Computed values

HISS gives a Fe atom occupying a Cu lattice site (Fe$_{Cu}$) in tetragonal SrCu$_2$O$_2$ [I4$_1$/amd] (on 1 of 12 sublattice sites) a calculated widest gap near the Fermi level of 2.000 eV, a calculated gap between filled and empty levels of 2.000 eV, a net spin moment of the cell of 3 μB and a largest spin moment on one atom of 2.810 μB. Experimentally, undoped SrCu2O2 (I41/amd) has a band gap of 3.3 eV (298 K).